Simulation summary

crystal; symmetry; functional; remark; result
La3Pt8Ga3; C2/m; r²SCAN; -; "reflectance (λ = 450 nm) 50 %; reflectance (λ = 550 nm) 52 %; reflectance (λ = 633 nm) 55 %; reflectance (λ = 650 nm) 55 %"
Ca2CuRuO6; P21/c; r²SCAN; -; elastic constant C46 2.7 GPa
RbUBr6; R-3; r2SCAN+rVV10 shifted to the HSE06 gap; -; "direct absorption edge (α = 1 μm⁻¹) 3.33 eV; computed E_onset − Eg 0.47 eV; direct absorption edge (α = 10 μm⁻¹) 3.43 eV; direct-transition absorption coefficient α(589 nm) 0.00 per μm; limiting efficiency of a 0.5-micrometre-thick solar cell based on the direct absorption spectrum 2.2 %"
YRuIr2B; P4/mmm; r²SCAN; -; "orbital-resolved DOS at EF for Y 4d (eV⁻¹ per Y atom) 0.054; orbital-resolved DOS at EF for Ru 4d (eV⁻¹ per Ru atom) 0.65; orbital-resolved DOS at EF for Ir 5d (eV⁻¹ per Ir atom) 0.37; orbital-resolved DOS at EF for B 2p (eV⁻¹ per B atom) 0.020"
ordered Ba2AsBr0.75Cl0.25; R-3m; r2SCAN + spin-orbit coupling; -; "energy separation of the spin-split valence bands 0.00 meV; α (VB spin splitting) 0.00 eV Å; conduction-electron spin splitting 0.00 meV; SOC-induced spin-splitting parameter α (conduction band) 0.00 eV Å"
CsK2AlAs2; Ibam; r2SCAN+rVV10; -; "DOS effective mass md* of the conduction band 0.22 mₑ; electron effective density of states (Nc) at 300 K 2.6e+18 cm^-3; energy separation to the next conduction band 1.11 eV; effective mass (holes) 0.81 mₑ; hole DOS mass mdh 1.0 mₑ; effective valence band density of states (300 K) 2.5e+19 cm^-3"
HfPd9Bi2; P4/mmm; r²SCAN; metallic, and in good metals electrons carry most of the heat; "ratio of bulk modulus to shear modulus 3.61; speed of longitudinal sound waves 4.01 km s⁻¹; transverse elastic wave velocity vt 1.80 km s⁻¹; mean sound speed 2.03 km s⁻¹; ΘD 236 K; minimum lattice thermal conductivity 0.65 W m⁻¹ K⁻¹"
RhZn2; Cmcm; r²SCAN; -; "Im ε_inter at ħω = 0.5 eV 25; Im ε_inter at ħω = 0.75 eV 23; Im ε_inter at ħω = 1 eV 27; Im ε_inter at ħω = 1.25 eV 26; Im ε_inter at ħω = 1.5 eV 28; Im ε_inter at ħω = 2 eV 18"
CsDyMnBr6; P312; r2SCAN+U+rVV10; -; site-projected moment m(Mn), neglecting 4f moments 4.57 μ_B
BaEr4Si5O17; P21/m; r²SCAN; -; "number of electrons in occupied 5p states per Ba atom 5.9; centre of gravity of the occupied Ba 5p states with respect to the top of the valence band -10.28 eV; number of electrons in occupied 5d states per Er atom 1.2; centre of gravity of the occupied Er 5d states with respect to the top of the valence band -2.80 eV; number of electrons in occupied 3p states per Si atom 0.9; centre of gravity of the occupied Si 3p states with respect to the top of the valence band -3.93 eV"
Mg3ZrIr4; Im-3m; r²SCAN; -; "Im ε_inter at ħω = 3 eV 14; Im ε_inter at ħω = 5 eV 7.8"
Gd2Pt4ZnSi3; P-4m2; r²SCAN; -; product of resistivity and electron mean free path along the least favourable axis 32.9 ×10⁻¹⁶ Ω m²
YAlWO6; P-31c; r²SCAN; -; "⟨q_Bader⟩(Y) 2.36 e; ⟨q_Bader⟩(Al) 2.60 e; ⟨q_Bader⟩(W) 3.17 e; ⟨q_Bader⟩(O) -1.35 e"
Cr2NiRh9; P4/mmm; r²SCAN; -; "product of resistivity and electron mean free path along the least favourable axis 7.47 ×10⁻¹⁶ Ω m²; transport spin polarization 26 %"
C12H22BN; P21; r2SCAN+rVV10 shifted to the HSE06 gap; -; "n (λ = 589 nm, E at 32° to a) 1.65; RI at 589 nm (along b) 1.66; n at 589 nm along the indicatrix axis 53° from the crystallographic c axis 1.66"
RbRhNpSe3; P21/m; HSE06; -; computed band-gap energy 0.00 eV